Computed values

| Formula | Symmetry | System | Functional | Volume per atom [A^3/atom] |
|---|---|---|---|---|
| Ta2MoOs | No. 225 | - | rSCAN | 16.2 |
| V6Cr5Ga | No. 71 | - | DFT-PBEsol | 12.2 |
| Ag7Cu | No. 166 | under biaxial strain of -2% in the (0001) plane | DFT-PBEsol | 15.7 |
| Hf4Nb4Mo | No. 139 | - | DFT-r2SCAN | 19.4 |